Simulation summary

| formula | case | functional | remark | log10 of the rate constant of crossing the barrier in s⁻¹ (from the adsorbed state, 250 °C) |
|---|---|---|---|---|
| α-cristobalite SiO2(101) with 4.9 single Si-OH groups per nm² | etch step F2(g) → F (near the surface, with no covalent bond to it) + F (on the site's own Si), with none of the surface's bonds parted, where F isn't free, but shares its unpaired electron with O, 2.1 Å away (the first reaction of F2 near the Si-O back bond of (*O)3SiF), lateral cell area of 1.63 nm² | transition-state theory on r2SCAN+rVV10 | this method missed its lab check on barriers; a lower path may exist; a spin crossing wasn't calculated; another bond may react more easily | 0.7 |